DFT results

Calculations on ordered Si$_{0.375}$Ge$_{0.625}$ (Cm) with PBE yield a mean distance from the Si site to its 4 nearest neighbours of 2.420 Å.
Calculations on SiGe5 (P21) with PBEsol yield a mean distance from the Si site to its 4 nearest neighbours of 2.434 Å.